First-principles data

Ti at the fcc Ir Σ7 (321)[-111] symmetric tilt GB (Ir-site substitution at the loosest site, GB area per solute 0.83 nm²) was studied in DFT (r2SCAN) (remark: this method missed its lab check), where its E_seg relative to a substitutional site in bulk Ir (negative if bound) equals 0.01 eV.